{"compound": "ZnCuAgSiSe4", "space_group": "I-4", "system": "biaxially strained by -1% in the (100) plane", "method": "r2SCAN meta-GGA", "strain energy Es [meV atom⁻¹]": 0.996, "⟨σ∥⟩ (tension positive) [GPa]": -0.718}
{"compound": "SrAgPdGe2", "space_group": "I-4m2", "method": "HSE06 hybrid DFT", "calculated Eg [eV]": 0.0}
{"compound": "ordered Ga0.5Al0.5Te", "space_group": "P-6m2", "method": "vdW-DF2", "C13 [GPa]": 7.36, "C33 [GPa]": 22.90, "C44 [GPa]": 5.56, "Poisson's ratio (Hill)": 0.256}
{"compound": "CsMg4Bi3", "space_group": "P4/mmm", "method": "PBEsol+D3(BJ)", "lowest zone-centre optic mode frequency (negative when imaginary) [1/cm]": 46.30}
{"compound": "MoTiCN", "space_group": "P-3m1", "method": "HSE06 hybrid DFT", "remark": "doubtful: it includes the strain energy of another functional's geometry", "formation enthalpy [eV per atom]": -0.7}
{"compound": "lithium zinc gallium selenide (LiZn2GaSe4)", "space_group": "I-42m", "method": "MACE-MPA-0 (machine-learned potential)", "remark": "without LO-TO splitting", "highest Γ-point phonon frequency [1/cm]": 363}
{"compound": "Au2Sr3BaO4I2", "space_group": "Cm", "method": "r2SCAN meta-GGA", "formation enthalpy [eV per atom]": -2.1}
{"compound": "yttrium orthoarsenate", "space_group": "I41/a", "system": "in the unit cell of ScAsO4", "method": "DFT (PBEsol)", "calculated lowest direct band-gap energy E_dir [eV]": 4.435}
{"compound": "Pd4La2CaSrAs4", "space_group": "C2/m", "method": "PET-OMat-S (machine-learned potential)", "formation enthalpy [eV per atom]": -1.1}
{"compound": "indium gallium nitride (In5GaN6)", "space_group": "C222", "method": "DFT (PBEsol)", "lowest zone-centre optic mode frequency (negative when imaginary) [1/cm]": 103.7, "orientation-averaged phonon thermal conductivity at room temperature [W/m-K]": 62.60, "isotopically pure lattice thermal conductivity κ_pure at room temperature, averaged over x, y and z [W/m-K]": 63.46}
{"compound": "Mg3Ba3SbAs2H3", "space_group": "R3", "method": "HSE06 hybrid DFT", "calculated lowest direct band-gap energy E_dir [eV]": 2.836}
{"compound": "ordered AlP0.75Sb0.25", "space_group": "I-42m", "method": "PET-OMat-S (machine-learned potential)", "formation enthalpy [eV per atom]": -0.5}
{"compound": "tantalum niobium phosphide (TaNb2P3)", "space_group": "Imm2", "method": "SevenNet-l3i5+D3(BJ) (machine-learned potential)", "V/N [Å³ per atom]": 16}
{"compound": "yttrium titanium selenide (YTiSe)", "space_group": "P4/nmm", "method": "r2SCAN meta-GGA", "lowest zone-centre optic mode frequency (negative when imaginary) [1/cm]": 71.62}
{"compound": "calcium magnesium carbide (CaMg3C8)", "space_group": "Immm", "method": "r2SCAN meta-GGA", "calculated Eg [eV]": 2.4}
{"compound": "ScZrZn2 intermetallic", "space_group": "P4/mmm", "method": "HSE06 hybrid DFT", "DOS within ~0.2 eV of EF [states/eV per atom]": 0.550, "average Fermi velocity [10⁵ m/s]": 3.737, "Hill-averaged shear modulus GH [GPa]": 49.95, "polycrystalline Young's modulus (Hill) [GPa]": 127.1, "C11 [GPa]": 125.2, "C12 [GPa]": 79.81}
{"compound": "ZrWFe2 intermetallic", "space_group": "P4/mmm", "method": "DFT-LDA", "calculated Eg [eV]": 0.0}
{"compound": "HfFeIrIn intermetallic", "space_group": "F-43m", "method": "r2SCAN+rVV10", "V/N [Å³ per atom]": 16}
{"compound": "Zr2PtPd intermetallic", "space_group": "Cmmm", "method": "DFT (PBEsol)", "formation enthalpy [eV per atom]": -0.8}
{"compound": "Ga3Mg6Si2Ge", "space_group": "C2", "system": "biaxially strained by -0.8% in the (001) plane", "method": "r2SCAN meta-GGA", "V/N [Å³ per atom]": 19}
{"compound": "SnCo3Ge2", "space_group": "P6/mmm", "method": "DFT (PBEsol)", "V/N [Å³ per atom]": 14}
{"compound": "Pt2Rb4S2TeSe", "space_group": "Cm", "method": "r2SCAN meta-GGA", "V/N [Å³ per atom]": 29}
{"compound": "Ga3N2As", "space_group": "P3m1", "system": "biaxially strained by -2% in the (10-10) plane", "method": "PET-MAD-S 1.6 (machine-learned potential)", "remark": "without LO-TO splitting", "highest Γ-point phonon frequency [1/cm]": 691}
{"compound": "titanium gallium nitride (Ti6Ga2N)", "space_group": "I4/mmm", "method": "r2SCAN meta-GGA", "formation enthalpy [eV per atom]": -0.8}